Computed values

| crystal | symmetry | functional | formation energy per atom [eV atom⁻¹] |
|---|---|---|---|
| intermetallic YPt$_2$Ga$_2$ | P4/nmm, tetragonal | DFT (PBEsol) | -0.96 |
| Y2CuInC | P4/mmm | SevenNet-0 (machine-learned potential) | -0.28 |